Sn₄CaLi (P4/mmm)
functional: r2SCAN, for the best-conducting or the mean polarisation
first plasmon energy Ep (best-conducting or mean polarisation): 13.85 eV

Lu₂Li₃Te₄ (R3̄m), wavelength: 633, thickness: 10
functional: r2SCAN, for the best-conducting or the mean polarisation
first plasmon energy Ep (best-conducting or mean polarisation): 1.26 eV

IrCaSb (F4̄3m), wavelength: 633, thickness: 10
functional: PBEsol, for the best-conducting or the mean polarisation
remark: above a zero of ε1 at 1.73 eV that is too damped to count
first plasmon energy Ep (best-conducting or mean polarisation): 13.01 eV

CuSe (P4/nmm), wavelength: 633, thickness: 10
functional: r2SCAN, for the best-conducting or the mean polarisation
first plasmon energy Ep (best-conducting or mean polarisation): 2.18 eV

PdPt2Ga6 (P-3m1), wavelength: 633, thickness: 10
functional: PBEsol, for the best-conducting or the mean polarisation
first plasmon energy Ep (best-conducting or mean polarisation): 14.51 eV

Ru₂TiMg₂ (I4/mmm), wavelength: 633, thickness: 10
functional: PBEsol, for the best-conducting or the mean polarisation
remark: above a zero of ε1 at 1.39 eV that is too damped to count
first plasmon energy Ep (best-conducting or mean polarisation): 11.25 eV

MgPdSi (F-43m)
functional: r2SCAN, for the best-conducting or the mean polarisation
first plasmon energy Ep (best-conducting or mean polarisation): 3.00 eV

Cu₄CaSrAs₄ (P4mm)
functional: r2SCAN, for the best-conducting or the mean polarisation
remark: above a zero of ε1 at 1.98 eV that is too damped to count
first plasmon energy Ep (best-conducting or mean polarisation): 15.06 eV